DFT results

an O vacancy with added N near the interface of amorphous SiO2 on amorphous InGaZnO4, 1.6 Å into the amorphous SiO2 from interface 1 / HISS (remark: one site in one model; the same calculation in HSE06 missed its lab check) / trap energy ET − EV for the +1/0 transition, with respect to the a-InGaZnO4 valence band 1.35 eV / trap energy ET − EV for the 0/-1 transition, with respect to the a-InGaZnO4 valence band 2.47 eV
clean ruthenium (0001) surface, tricarbonyl(1,3-cyclohexadiene)ruthenium adsorbed on a full inhibitor layer of acetic acid (bound by AcOH → C2H3O2* + ½ H2; 7.6 per nm²), less one molecule per cell,, 1.57 nm² supercell / optB88-vdW//r2SCAN+rVV10 (remark: not checked against measurements) / adsorption energy for molecular (undissociated) adsorption, negative if favourable -0.63 eV
amorphous In-Ga-Zn-O (In:Ga:Zn = 1:3:2), O atom (bonded to 1 Ga and 2 Zn at 1.82 to 2.06 Å), quenched, defect-free, sample ID 1 / HSE06 on r2SCAN geometries (remark: such values missed their lab check; a learned potential made the glass) / ¹⁷O C_Q 5.77 MHz
a-InGaZnO4 cooled at a rate of 3 × 10¹² K/s, Ga atom (bonded to 4 O; 2.43 Å from the defect) at an O vacancy holding one H (charge -1; as H on metal; the missing O was bonded to 3 Ga; nearest metals Ga at 1.9 Å, Ga at 2.4 Å, Ga at 2.5 Å, Ga at 2.7 Å and Zn at 3.4 Å) / r2SCAN (remark: not checked against measurements; a learned potential made the glass; it may ionize in a larger cell; metals trap two of the electrons, and in HSE06 such forms are almost never as stable as charge +1; without the cell's charged background, about 0.2 eV higher per unit of positive charge; with the core hole its sign may differ) / initial-state contribution to the Ga 1s binding energy shift from the average over Ga atoms in the defect-free film 0.09 eV / initial-state gallium 1s core-electron binding energy minus that of the same atom without the defect 0.12 eV
H at the fcc Cu Σ13 (431)[-111] symmetric tilt boundary, A = 0.98 nm² per solute / r2SCAN (remark: not checked against measurements) / free-surface segregation energy, ΔE_seg^FS, relative to interstitial solute in bulk Cu, for the lowest-energy site on either fracture surface (negative = segregation favored) -0.79 eV
Σ3 [1-10]((11 11 -1)/(115)) asymmetric tilt GB of fcc Al / RPBE (remark: the same calculation in r2SCAN missed its lab check) / specific grain boundary energy 0.279 J m⁻²
interstitial O in a stack of monoclinic HfO2(001) between Ti3AlC(001) electrodes, 2.1 Å from the electrode's outer plane at interface 2, 7.5×10¹³ per cm² / LAK (remark: one site in one model) / Bader electron transfer from the defect to the electrode -0.46 / Bader partial charge of O -1.38 e
dissociation of adsorbed CH3NH to adsorbed CH3 and NH on Sc/Si-terminated ScSi(010) (c < a < b setting) / RPBE//rev-vdW-DF2 (remark: not checked against measurements; the program warned about an electronic state) / reaction energy at infinite separation of the adsorbed species 0.17 eV
SiH2(NMe2)2 adsorbed on bare Co(0001), not dissociated, surface concentration 1.19E14 cm-2 / rev-vdW-DF2 (remark: the same calculation in r2SCAN+rVV10 missed its lab check; at best metastable, as a reacted form is lower in r2SCAN+rVV10) / E_ads (negative for stable adsorption) -2.58 eV
Ti-doped m-Hf0.5Zr0.5O2 (P21/c), 6.25 cat% Ti, polar-phase (111) in-plane lattice, ε∥ = +3%, this phase in its lowest-energy epitaxial orientation, single quasirandom Hf15Zr15Ti2O64 supercell / HSE06 on r2SCAN+rVV10 geometries (remark: not checked against measurements) / shift of the highest occupied level from its position in the polar Pca2_1 film, using anion alignment -0.09 eV / E_CBM − E_CBM(polar Pca21 film), aligned at the anions 0.00 eV
zinc-blende GeSi, Mn_{Si} defect, 1×10²⁰ neutral defects per cm³, each with 3 unpaired electrons, host modeled as ordered / PBEsol (partly with r2SCAN force constants) + T-matrix and Boltzmann transport (remark: the same calculation in r2SCAN missed its lab check; leaves out scattering by the defect's spin or reorientation; rough, as its electronic state depends on the k-points; the real, disordered material conducts heat much less well) / κL (300 K, boundary MFP 20 nm) 6.37 W/(m K) / κL (300 K, boundary MFP 100 nm) 11.3 W/(m K) / κL (300 K, boundary MFP 1000 nm) 16.1 W/(m K)
W_4 cluster on the clean TiC(100) surface, lowest-energy structure found, unreacted with the surface / PBEsol (remark: the same calculation in r2SCAN+rVV10 missed its lab check; rests on an intact structure that is metastable against reacting with the surface) / detachment energy of one atom to an isolated adatom 2.87 eV
AlBrI2 adsorbed at the Al-terminated γ-TiAl(110) surface / detailed balance with unit sticking on RPBE//rev-vdW-DF2 (remark: the same calculation in rev-vdW-DF2 missed its lab check on binding energies; some starts fell apart, so it may be short-lived) / base-10 logarithm of the desorption rate constant in s⁻¹ at 200 °C 4.4 / base-10 logarithm of the desorption rate constant in s⁻¹ at 300 °C 6.6 / base-10 logarithm of the desorption rate constant in s⁻¹ at 400 °C 8.1
amorphous In-Zn-O with In:Zn = 1:1, O atom (bonded to 2 In and 1 Zn; 2.77 Å from the defect) at an O vacancy holding two H (charge +2; as one H on metal and a hydroxyl; the missing O was bonded to 4 In; nearest metals In at 2.0 Å, In at 2.1 Å, In at 2.4 Å, In at 2.6 Å and In at 3.5 Å) / HSE06 on r2SCAN geometries (remark: such values missed their lab check; a learned potential made the glass) / ¹⁷O C_Q 5.07 MHz
O_i near the a-HfO2/a-InGaZn4O7 interface, depth of 1.2 Å in amorphous HfO2 from interface 1, 2 O neighbor(s) in charge state +2, 2 Hf and 1 Zn neighbor(s) in charge state -2 / HSE06 (remark: one site in one model; a metastable level; the glass itself may hold the carrier; includes a wider rearrangement of the stack; the defect moves or rebonds away from this site; this method missed its lab check; includes rebonding) / vertical CTL (-1 → -2) referenced to the VBM of a-InGaZn4O7 3.25 eV / energy gained by relaxing the defect in charge state -2 from the geometry of charge state -1 1.55 eV / vertical CTL (-2 → -1) referenced to the VBM of a-InGaZn4O7 0.46 eV / energy gained by relaxing the defect in charge state -1 from the geometry of charge state -2 1.25 eV / configuration coordinate displacement ΔQ for the -1/-2 transition 7.2 amu^½ Å
Cs + Pt system (two neutral atoms in free space), lowest electronic state found, relative to the separated-atom limit / scalar-relativistic r2SCAN (remark: not checked against measurements; lacks spin-orbit coupling, which matters here) / interaction potential at an internuclear distance of 2 Å 0.033 eV / interaction potential at an internuclear distance of 2.2 Å -2.079 eV / interaction potential at an internuclear distance of 2.4 Å -2.665 eV